{"formula": "TbMn2Si2", "sg": "I4/mmm, tetragonal", "xc": "DFT-PBE", "volume [Å³/atom]": 15.8}
{"formula": "NaVN2", "sg": "I-42d", "xc": "DFT-PBE", "theoretical band gap [eV]": 1.43}
{"formula": "CaBiO2Br", "sg": "P21/m", "xc": "vdW-DF3-opt2", "density [g/cm³]": 5.74, "energy above competing phases [meV/atom]": 16}
{"formula": "wolframite-type FeNbO4", "xc": "r2SCAN+rVV10", "density [g/cm³]": 5.41, "energy above competing phases [meV/atom]": 49, "cohesive energy [eV/atom]": 6.24}
{"formula": "Ba2CoO3", "sg": "C2/c, monoclinic", "xc": "r2SCAN+U", "density [g/cm³]": 5.57}
{"formula": "RbBaPS4", "sg": "Pnma, orthorhombic", "xc": "r2SCAN+rVV10", "energy of formation [eV/atom]": -1.43}
{"formula": "ZnIr2S4", "sg": "Fd-3m", "xc": "DFT (r2SCAN)", "energy of formation [eV/atom]": -0.64}
{"formula": "FeCrO4", "sg": "Pc, monoclinic", "xc": "r2SCAN+U", "volume [Å³/atom]": 9.8}
{"formula": "Cu2MnCl6", "sg": "Pnnm, orthorhombic", "xc": "r2SCAN+rVV10", "density [g/cm³]": 3.50, "cohesive energy [eV/atom]": 3.24, "states at Fermi level [per eV per atom]": 0.377}
{"formula": "Li3Si", "sg": "P63/mmc, hexagonal", "xc": "DFT-PBE", "energy of formation [eV/atom]": -0.15}
{"formula": "Li4BaTe3", "sg": "P4/mmm, tetragonal", "xc": "r2SCAN, of the electrons alone, at long wavelengths", "refractive index": 2.316, "birefringence": 0.021}
{"formula": "EuYBeF7", "sg": "R3, rhombohedral", "xc": "DFT (r2SCAN)", "volume [Å³/atom]": 13.1}
{"formula": "MgCr2TiO6", "sg": "R3, rhombohedral", "xc": "r2SCAN+U", "density [g/cm³]": 4.54, "energy above competing phases [meV/atom]": 35}
{"formula": "CsCuPd2S4", "sg": "Cmmm, orthorhombic", "xc": "DFT (r2SCAN)", "net moment [μB/atom]": 0.00}
{"formula": "AlAsO4", "sg": "I41md", "xc": "DFT (r2SCAN)", "bulk modulus [GPa]": 233, "measured": "AlAsO4 (trigonal, P3121): bulk modulus 36 GPa"}
{"formula": "Sm2MnTcO6", "sg": "P21/c, monoclinic", "xc": "hybrid DFT (HSE06)", "remark": "4f moments left out", "largest atomic moment [μB]": 4.17, "magnetisation [T]": 0.19, "lead of parallel spins over the best other order [meV per magnetic atom]": -75}